DFT results

Calculations on interstitial O in loosely packed, low-density amorphous InGaZnO4 (5.24 g/cm³) (at a site where it rests at charge 0 as a peroxide ion, with O bonded to In at 2.18 Å, In at 2.21 Å, and O bonded to Ga at 1.96 Å, In at 2.22 Å) with hybrid DFT (HSE06) (remark: a learned potential made the glass; not checked against measurements, and a related check on crystals missed; a single hole may be bound too weakly; one site in one model; a lower form of another sort isn't counted) yield an effective two-electron correlation energy (U_eff) of -1.00 eV.
Calculations on the N_O defect in a-Ga-Zn-O (Ga/Zn = 2/1) (at an O site originally bonded to Ga at 1.85 Å, Ga at 2.03 Å, Zn at 2.12 Å, Zn at 2.15 Å) with hybrid DFT (HSE06) (remark: a learned potential made the glass; not checked against measurements, and a related check on crystals missed; a single hole may be bound too weakly; one site in one model; includes a lasting rearrangement of the glass) yield an effective two-electron correlation energy (U_eff) of -0.47 eV.
Calculations on a substitutional nitrogen impurity (N_O) in amorphous In-Ga-Zn-O of composition In:Ga:Zn = 2:1:2 (at an O site originally bonded to Zn at 1.88 Å, Ga at 2.07 Å, In at 2.16 Å, In at 2.34 Å) with hybrid DFT (HSE06) (remark: a learned potential made the glass; not checked against measurements, and a related check on crystals missed; a single hole may be bound too weakly; one site in one model) yield an effective two-electron correlation energy (U_eff) of -0.16 eV.
With hybrid DFT (HSE06), we obtain for a C DB backed by three Si atoms near the interface of SiO2 with the polar faces of 4H-SiC, interface model 3 (1.0 Å into the 4H-SiC from interface 2, the C face, (000-1), of 4H-SiC against SiO2) (remark: one site in one model; this method failed its lab check) an effective correlation energy U_eff at charge state 0 of 2.01 eV.
With HSE06+D3(BJ), we obtain for V_O near the interface of amorphous SiO2 deposited on monolayer MoS2 (1.8 Å into the amorphous SiO2 from interface 1, at a site bonded to 2 Si) (remark: one site in one model; includes a wider rearrangement of the stack; not converged with the cell's size; this method missed its lab check) an effective correlation energy U_eff at charge state +1 of -1.81 eV.
With hybrid DFT (HSE06), we obtain for a Ga vacancy near the interface of Al2O3 on GaN(0001) (4.2 Å into the GaN from interface 2, the N face, (000-1), of GaN against Al2O3, at a site bonded to 4 N) (remark: one site in one model; this method missed its lab check) an effective correlation energy U_eff at charge state -1 of 0.37 eV and an effective correlation energy U_eff at charge state -2 of 0.39 eV.
With HSE06 (relaxed in HSE06), we obtain for O interstitial in 3:1:2 (In:Ga:Zn) amorphous In-Ga-Zn oxide (at a site where it rests at charge 0 as a peroxide ion, with O bonded to Ga at 1.86 Å, In at 2.27 Å, and O bonded to Zn at 2.02 Å, In at 2.32 Å) (remark: a learned potential made the glass; not checked against measurements, and a related check on crystals missed; one site in one model) an effective two-electron correlation energy (U_eff) of -0.92 eV.
With HSE06 (relaxed in HSE06), we obtain for interstitial O in amorphous In-Ga oxide (In:Ga = 1:1) (at a site where it rests at charge 0 as a peroxide ion, with O bonded to Ga at 1.93 Å, Ga at 1.94 Å, and O bonded to Ga at 1.98 Å, In at 2.15 Å) (remark: a learned potential made the glass; not checked against measurements, and a related check on crystals missed; one site in one model; includes a lasting rearrangement of the glass) an effective two-electron correlation energy (U_eff) of -0.25 eV.
Calculations on H at an interstitial site near the interface between (001)-oriented silicon and its SiO2 overlayer in model 3 (8.3 Å into the Si from interface 1, bonded to 2 Si at charge +1, bonded to 1 Si at charge -1) with DFT (r2SCAN) (remark: one site in one model; the same calculation in HSE06 missed its lab check) yield an effective correlation energy U_eff at charge state 0 of -0.05 eV.
With DD-PBE0, we obtain for O_i in a-In2O3 (at a site where it rests at charge 0 as a peroxide ion, with O bonded to In at 2.16 Å, In at 2.22 Å, and O bonded to In at 2.11 Å, In at 2.33 Å, In at 2.53 Å) (remark: a learned potential made the glass; not checked against measurements, and a related check on crystals missed; a single hole may be bound too weakly; one site in one model) an effective two-electron correlation energy (U_eff) of -0.72 eV.
Calculations on amorphous Ga-Zn-O (Ga:Zn = 5:1) containing one interstitial O2 molecule (at a site beside a void where it rests at charge 0 as a triplet O2 molecule, with O bonded to no metal, and O bonded to no metal) with HSE06 (relaxed in HSE06) (remark: a learned potential made the glass; not checked against measurements, and a related check on crystals missed; one site in one model) yield an effective two-electron correlation energy (U_eff) of 0.04 eV.
Calculations on a substitutional nitrogen impurity (N_O) in amorphous In-Ga-Zn-O of composition In:Ga:Zn = 1:4:1 (at an O site originally bonded to Ga at 1.85 Å, Ga at 1.90 Å, Ga at 2.13 Å, Zn at 2.20 Å) with DFT (r2SCAN) (remark: a learned potential made the glass; not checked against measurements, and a related check on crystals missed; a single hole may be bound too weakly; one site in one model; includes a lasting rearrangement of the glass) yield an effective two-electron correlation energy (U_eff) of -0.21 eV.
With HISS, we obtain for O interstitial in 10:1:1 (In:Ga:Zn) amorphous In-Ga-Zn oxide (at a site where it rests at charge 0 as a peroxide ion, with O bonded to In at 2.18 Å, In at 2.26 Å, and O bonded to In at 2.16 Å, In at 2.22 Å) (remark: a learned potential made the glass; not checked against measurements, and a related check on crystals missed; a single hole may be bound too weakly; one site in one model) an effective two-electron correlation energy (U_eff) of -0.76 eV.
With HSE06 (relaxed in HSE06), we obtain for interstitial O in amorphous In-Ga oxide (In:Ga = 1:2) (at a site where it rests at charge 0 as a peroxide ion, with O bonded to Ga at 1.82 Å, and O bonded to Ga at 1.81 Å, Ga at 2.22 Å) (remark: a learned potential made the glass; not checked against measurements, and a related check on crystals missed; one site in one model; includes a lasting rearrangement of the glass; a lower form of another sort isn't counted) an effective two-electron correlation energy (U_eff) of -1.44 eV.
With DFT (r2SCAN), we obtain for an N vacancy near the interface of pseudomorphic Al0.25Ga0.75N on GaN(0001) (6.2 Å into the GaN from interface 2, the N face, (000-1), of GaN against Al0.25Ga0.75N, at a site bonded to 4 Ga) (remark: one site in one model; the same calculation in HSE06 missed its lab check) an effective correlation energy U_eff at charge state +2 of -0.03 eV, an effective correlation energy U_eff at charge state +1 of 2.55 eV and an effective correlation energy U_eff at charge state 0 of 0.15 eV.
Calculations on the N_O defect in a-In-Zn-O (In/Zn = 5/1) (mean over sites) with hybrid DFT (HSE06) (remark: a learned potential made the glass; not checked against measurements, and a related check on crystals missed; a single hole may be bound too weakly) yield an effective two-electron correlation energy (U_eff) of -0.05 eV.
Calculations on N on O's site in amorphous In-Ga-Zn oxide (In:Ga:Zn = 2:1:3) (at an O site originally bonded to Zn at 1.89 Å, In at 2.05 Å, In at 2.12 Å) with hybrid DFT (HSE06) (remark: a learned potential made the glass; not checked against measurements, and a related check on crystals missed; a single hole may be bound too weakly; one site in one model) yield an effective two-electron correlation energy (U_eff) of 0.47 eV.
With hybrid DFT (HSE06), we obtain for amorphous gallium zinc oxide (Ga:Zn = 1:5 in atomic ratio) with interstitial oxygen (at a site where it rests at charge 0 as a peroxide ion, with O bonded to Zn at 2.03 Å, Zn at 2.04 Å, Zn at 2.06 Å, and O bonded to Zn at 1.93 Å, Zn at 2.10 Å) (remark: a learned potential made the glass; not checked against measurements, and a related check on crystals missed; a single hole may be bound too weakly; one site in one model) an effective two-electron correlation energy (U_eff) of -0.47 eV.
With HSE06 (relaxed in HSE06), we obtain for an interstitial O2 molecule in amorphous In-Zn oxide (In:Zn = 1:3) (mean over sites beside voids) (remark: a learned potential made the glass; not checked against measurements, and a related check on crystals missed) an effective two-electron correlation energy (U_eff) of 0.42 eV.
Calculations on interstitial O near the interface of amorphous Al2O3 on amorphous InGaZn4O7 (7.0 Å into the amorphous InGaZn4O7 from interface 2, bonded to 1 In + 3 Zn at charge +2, bonded to 1 Ga + 2 In + 1 Zn at charge -2) with hybrid DFT (HSE06) (remark: one site in one model; the defect moves or rebonds away from this site; not converged with the cell's size; this method missed its lab check) yield an effective correlation energy U_eff at charge state -1 of -1.04 eV.
With DFT (r2SCAN), we obtain for a single N-for-O substitution in amorphous-phase Ga2O3 (at an O site originally bonded to Ga at 1.83 Å, Ga at 1.90 Å, Ga at 1.93 Å) (remark: a learned potential made the glass; not checked against measurements, and a related check on crystals missed; a single hole may be bound too weakly; one site in one model) an effective two-electron correlation energy (U_eff) of 0.63 eV.
With TASK, we obtain for interstitial H near the interface of HfO2/SiO2 on Si(001) (0.2 Å into the Si from interface 1, the upper (001) face of Si against SiO2, bonded to 2 Si at charge +1, bonded to 1 Si at charge -1) (remark: one site in one model; the same calculation in HSE06 missed its lab check) an effective correlation energy U_eff at charge state 0 of 0.00 eV.
Calculations on a Si vacancy near the Si4O5N2/Si(001) interface (8.9 Å into the Si from interface 2, at a site bonded to 4 Si) with hybrid DFT (HSE06) (remark: one site in one model; a nearby site is lower; a lower state of another sort isn't counted; the defect moves or rebonds away from this site; a broken-symmetry spin state; this method missed its lab check) yield an effective correlation energy U_eff at charge state -1 of 0.26 eV.
With DFT (r2SCAN), we obtain for an interstitial O2 in amorphous InGaZnO_x (In:Ga:Zn = 1:1:2) (mean over sites beside voids) (remark: a learned potential made the glass; not checked against measurements, and a related check on crystals missed) an effective two-electron correlation energy (U_eff) of 0.00 eV.